{"formula": "hexagonal PuAl3", "sg": "P63/mmc", "xc": "r2SCAN", "calculated band gap with spin-orbit coupling [eV]": 0.00}
{"formula": "Ag4Ge2Te5", "sg": "R-3m, no. 166", "xc": "r2SCAN+rVV10", "calculated band gap with spin-orbit coupling [eV]": 0.00}
{"formula": "Cu2Au6Al", "sg": "Fmmm, no. 69", "xc": "r2SCAN", "calculated band gap with spin-orbit coupling [eV]": 0.00}
{"formula": "BaMg3Sn3", "sg": "P21/m, no. 11", "xc": "HSE06", "calculated band gap with spin-orbit coupling [eV]": 0.00}
{"formula": "NaPd2PtSi2", "sg": "Imm2, no. 44", "xc": "r2SCAN", "calculated band gap with spin-orbit coupling [eV]": 0.00}
{"formula": "Nb3W3Mo2", "sg": "Immm, no. 71", "xc": "r2SCAN", "calculated band gap with spin-orbit coupling [eV]": 0.00}
{"formula": "HfTiV4", "sg": "F-43m", "xc": "r2SCAN", "calculated band gap with spin-orbit coupling [eV]": 0.00}
{"formula": "K8I3Br4Cl", "sg": "R-3m, no. 166", "xc": "HSE06", "calculated band gap with spin-orbit coupling [eV]": 4.79}
{"formula": "Y3PdTe2", "sg": "C2/m, no. 12", "xc": "r2SCAN+rVV10", "calculated band gap with spin-orbit coupling [eV]": 0.00}
{"formula": "epsilon-TaN", "sg": "P-62m, no. 189", "xc": "r2SCAN", "calculated band gap with spin-orbit coupling [eV]": 0.00, "experiment": "band gap 0 eV (ε, hexagonal, a metal, no gap)"}
{"formula": "La6Ir4Ag", "sg": "Cmcm, no. 63", "xc": "r2SCAN", "calculated band gap with spin-orbit coupling [eV]": 0.00}
{"formula": "Ag2AuSb", "sg": "I4/mmm, no. 139", "xc": "HSE06", "calculated band gap with spin-orbit coupling [eV]": 0.00}
{"formula": "Hf4AuC2As", "sg": "P-6m2, no. 187", "xc": "r2SCAN", "calculated band gap with spin-orbit coupling [eV]": 0.00}
{"formula": "Sr3Ac2N4", "sg": "C2/m, no. 12", "xc": "HSE06", "calculated band gap with spin-orbit coupling [eV]": 0.00}
{"formula": "Ag3OsBr9", "sg": "Cc, no. 9", "xc": "r2SCAN+rVV10", "calculated band gap with spin-orbit coupling [eV]": 0.00}
{"formula": "Sr7Bi3O2", "sg": "I4/mmm", "xc": "r2SCAN+rVV10", "calculated band gap with spin-orbit coupling [eV]": 0.00}
{"formula": "Au3GaAl2", "sg": "P21/m, no. 11", "xc": "r2SCAN", "calculated band gap with spin-orbit coupling [eV]": 0.00}
{"formula": "IrPdZnSn", "sg": "I-4m2", "xc": "r2SCAN", "calculated band gap with spin-orbit coupling [eV]": 0.00}
{"formula": "AuSnSe", "sg": "Pnma, no. 62", "xc": "HSE06", "calculated band gap with spin-orbit coupling [eV]": 0.00}
{"formula": "CdSnBi2", "sg": "Fm-3m, no. 225", "xc": "HSE06", "calculated band gap with spin-orbit coupling [eV]": 0.00}
{"formula": "HfCo5", "sg": "P6/mmm, no. 191", "xc": "r2SCAN", "calculated band gap with spin-orbit coupling [eV]": 0.00}
{"formula": "Ca3In2Sn4", "sg": "C2/m, no. 12", "xc": "HSE06", "calculated band gap with spin-orbit coupling [eV]": 0.00}
{"formula": "Sc4Rh2Ir", "sg": "R-3m, no. 166", "xc": "r2SCAN", "calculated band gap with spin-orbit coupling [eV]": 0.00}
{"formula": "YAu4In", "sg": "Cmmm, no. 65", "xc": "r2SCAN", "calculated band gap with spin-orbit coupling [eV]": 0.00}